Computed values

Formula; Symmetry; System; Functional; Remark; Result
Ru6Cu2IrCo6; Cm, monoclinic; -1.6% [001] uniaxial strain; DFT-r2SCAN; not the ground state; "maximum distance from Co to its first-shell neighbors 2.644 Å; average transverse strain 0.369 %"
CaCoF5; C2/m, monoclinic; ε_biax = -1% in the (001) plane; DFT-r2SCAN; -; "maximum distance from Co to its first-shell neighbors 1.937 Å; lattice strain Δd/d_0 of the (001) planes 0.129 %"
FeCoSi; Pnma, orthorhombic; ε_biax = +1.2% in the (010) plane; DFT-PBEsol; -; "maximum distance from Co to its first-shell neighbors 2.744 Å; lattice strain Δd/d_0 of the (010) planes -0.925 %"
RuCoNi2; Imm2, orthorhombic; +1.5% [001] uniaxial strain; DFT-PBEsol; -; "maximum distance from Co to its first-shell neighbors 2.572 Å; average transverse strain -0.392 %"
CoCu11; C2/m, monoclinic; ε_biax = +1.5% in the (010) plane; DFT-r2SCAN; -; "maximum distance from Co to its first-shell neighbors 2.574 Å; lattice strain Δd/d_0 of the (010) planes -1.122 %"
TaMoIr2Co4; Cmmm, orthorhombic; -; DFT-PBEsol; -; maximum distance from Co to its first-shell neighbors 2.635 Å
CoFe5; Amm2; +0.8% uniaxial strain along [100]; DFT-PBEsol; doubtful; "maximum distance from Co to its first-shell neighbors 2.452 Å; average transverse strain -0.118 %"
Mg3Y2Co2; Cmmm, orthorhombic; -; DFT-r2SCAN; -; maximum distance from Co to its first-shell neighbors 2.221 Å